- (010) La2AgF8 surface (C2/m), 11.3 Å film: PBEsol electronic DOS in a window of about ±0.2 eV centered on the Fermi energy 0.424 states/eV per atom
- (110) Nb8W surface (I4/mmm), 20.8 Å film: r2SCAN electronic DOS in a window of about ±0.2 eV centered on the Fermi energy 1.236 states/eV per atom
- TaH2 (Fm-3m), (111) surface, 15.6 Å film: PBEsol electronic DOS in a window of about ±0.2 eV centered on the Fermi energy 0.365 states/eV per atom
- (110) RhCo surface (I41/amd), 5.1 Å film: PBEsol electronic DOS in a window of about ±0.2 eV centered on the Fermi energy 1.653 states/eV per atom, highest spin moment of any atom 2.013 Bohr magnetons
- PtAu3 (I4/mmm), (100) surface, 8.2 Å film: r2SCAN electronic DOS in a window of about ±0.2 eV centered on the Fermi energy 0.334 states/eV per atom
- Mg2AuSn (P4/mmm): HSE03+SOC (remark: doubtful) electronic DOS in a window of about ±0.2 eV centered on the Fermi energy 0.307 states/eV per atom
- Sc3BiTe2 (Immm): r2SCAN electronic DOS in a window of about ±0.2 eV centered on the Fermi energy 0.643 states/eV per atom
- (11-20) Fe2CoNi4 surface (R3m), 3.7 Å film: PBEsol electronic DOS in a window of about ±0.2 eV centered on the Fermi energy 1.330 states/eV per atom, spin polarization near the Fermi level -75.85 %, highest spin moment of any atom 2.910 Bohr magnetons